compound	system	method	remark	transition-state energy (relative to the separated reactants) [eV]	activation barrier (from the adsorbed state) [eV]	shift of the transition-state energy by the inhibitor (inhibited less uninhibited surface, each at its best site) [eV]	reaction energy (from the separated reactants to the adsorbed products) [eV]
a-SiO₂ with a surface OH coverage of 4.1 per nm²	reaction O-H* + RuO4 → O-RuO3(OH)* at a full inhibitor layer of acetic acid (bound by AcOH + OH* → C2H3O2* + H2O; 3.4 per nm²), less one molecule per cell,, A = 1.45 nm² per cell	r2SCAN+rVV10	not checked against measurements; one patch of a glass that a learned potential made; the slab has a lower form	0.80	1.35	0.16	0.56